First-principles data

[HSE06 on r²SCAN geometries] InGaZnO4 in the amorphous state, O atom (bonded to 2 In, 1 Ga and 1 Zn; 3.04 Å from the defect) at an O vacancy holding two H (charge 0; as two H on metals; the missing O was bonded to 2 Ga and 1 Zn; nearest metals Ga at 1.7 Å, Ga at 1.9 Å, Zn at 2.0 Å, Zn at 3.8 Å and In at 3.9 Å) (remark: such values missed their lab check; a learned potential made the glass): ¹⁷O quadrupole coupling constant (C_Q) = 2.90 MHz